Calculated properties

[r²SCAN+D3(BJ)-ATM+SOC] ordered Ba0.5Ca0.5IrN [P-4m2, No. 115], substitutional Sr impurity at the Ca site, 1/4 substitution: density of states within about 0.4 eV of the Fermi level = 0.313 states/eV per atom
[AK13] yttrium lutetium oxide YLuO3 [Cm, No. 8], substitutional Ba impurity at the Lu site (site 2 of 3), 1/6 substitution: net spin moment of the cell = 0.999 μB, largest spin moment on one atom = 0.467 μB
[DFT-r2SCAN] tantalum carbide Ta3C2 [R-3m, No. 166], (11-20) surface, 7.8-Å-thick slab: density of states within about 0.2 eV of the Fermi level = 0.607 states/eV per atom
[DFT-PBEsol] ordered Sn0.4Si0.1Ge0.5 [Cm, No. 8], neutral Si antisite on the Ge site (site 3 of 5), 30-atom supercell, referenced to the pure elements: defect formation energy = 0.16 eV
[N12] thorium antimonide Th3Sb4 [I-43d, No. 220], substitutional Ge impurity at the Sb site, 1/16 substitution: calculated gap between filled and empty levels = 0.000 eV
[DFT-HSE06] ordered Mg0.625Zn0.375O [I4/mmm, No. 139], substitutional Cu impurity at the Mg site (site 2 of 2), 1/10 substitution (remark: doubtful): calculated widest gap near the Fermi level = 3.063 eV
[r²SCAN+SOC] hafnium titanium niobium nitride HfTi2NbN4 [P4mm, No. 99], substitutional B impurity at the N site (next to 1 Hf, 4 Nb and 1 Ti), 1/16 substitution (remark: doubtful: it includes the strain energy of another functional's geometry): substitution energy = 1.20 eV
[SevenNet-l3i5 (machine-learned potential)] Ir7NiSnGe3 [Cm]: transverse speed of sound in a polycrystal = 1.797 km/s, elastic Debye temperature = 245.7 K
[DFT (LDA)] BaCaO2 [P4/mmm]: shear modulus (Hill average) = 51.90 GPa, Young's modulus (Hill average) = 132.5 GPa, energy of mixing from BaO and CaO in the Fm-3m structure = 210.6 meV/atom, Poisson's ratio (Hill average) = 0.277, longitudinal speed of sound in a polycrystal = 5.745 km/s, transverse speed of sound in a polycrystal = 3.193 km/s
[DFT (LDA)] Zr3Se4Te2, S substituting for Te in a sheet, 25% S: electron affinity = 5.31 eV
[DFT-r2SCAN] Sr2AuIn3 intermetallic [Cm, No. 8]: lattice constant a = 11.60 Å, lattice constant b = 4.910 Å, lattice constant c = 7.951 Å
[MS-B86bl] Ti2Ni-type Hf2Rh, substitutional Sc impurity at the Hf site (6-fold site), 1/16 substitution (remark: doubtful: it includes the strain energy of another functional's geometry): substitution energy = 0.09 eV
[DFT-HSE06] CuBC4N4 [P-43m], Hg substituting for Cu, 1 in 4 (remark: doubtful): calculated widest gap near the Fermi level = 1.613 eV
[DFT (LDA)] Nb2Rh3Zn intermetallic [P4/mmm, No. 123]: density of states within about 0.2 eV of the Fermi level = 0.808 states/eV per atom
[DFT-PBEsol] RbSbS2 [P-1, No. 2], neutral Rb vacancy (site 1 of 2), 32-site supercell: net spin moment of the cell = 0.995 μB, largest spin moment on one atom = 0.132 μB
[PET-MAD-S 1.6 (machine-learned potential)] Hf2Zr4S3 [P-1]: volume = 20.0 Å³ per atom
[AM05] MgHfBi intermetallic [I4/mmm, No. 139], substitutional Cd impurity at the Mg site, 25% Cd doping: density of states within about 0.4 eV of the Fermi level = 0.462 states/eV per atom
[DFT-PBEsol] Nb3Mo3CuAl [R3], Pt substituting for Cu, 1 in 4: density of states within about 0.4 eV of the Fermi level = 1.029 states/eV per atom
[DFT (LDA)] ordered Mg0.2Cd0.8Se0.2Te0.8(010) slab [Cm, No. 8], 9.1-Å-thick slab: ionization potential = 5.68 eV
[DFT-HSE06] ordered Mg0.25Hg0.75Se0.5Te0.5 [Pmm2, No. 25], substitutional Ga impurity at the Hg site (next to 2 Se and 2 Te), 1/12 substitution: calculated widest gap near the Fermi level = 0.349 eV, calculated gap between filled and empty levels = 0.000 eV
[DFT-r2SCAN] PdNiCu intermetallic [I4mm, No. 107], (110) surface, 9.4-Å-thick slab: work function = 4.72 eV
[r²SCAN+SOC] ZrTa5Al2C4 [P-3m1]: density of states within about 0.4 eV of the Fermi level = 0.239 states/eV per atom
[DFT-PBEsol] Sc3Se2S(001) slab [Immm, No. 71], 17.1-Å-thick slab: surface energy = 0.79 J/m²
[HSE06+D3(BJ)] Bi2PoSe2 [R3m, No. 160]: mean electron mass = 0.13 electron masses